First-principles data

formula; space group; theory; result
FeSn2O2Cl2; C2/m; r²SCAN+U+rVV10; single-crystal elastic constant C46 -2.5 GPa
ScZrCSe; P6_3mc; r2SCAN; "single-crystal elastic constant C11 272 GPa; single-crystal elastic constant C12 74.2 GPa; single-crystal elastic constant C13 73.8 GPa; single-crystal elastic constant C33 278 GPa; single-crystal elastic constant C44 107 GPa"